Calculated properties

When BP (F-43m) with 3.12% of the P atoms replaced by Si (1.3×10²¹ cm⁻³) (regularly spaced neutral dopants, constrained to the pristine r2SCAN cell, no SO coupling) is calculated with r2SCAN (remark: the same calculation in HSE06 missed its lab check), the plasma effective mass of holes (undoped host, rigid bands, same carrier density) is 0.416 m0 and the unscreened plasma energy of the undoped host in the rigid-band approximation at the same hole concentration is 2.11 eV.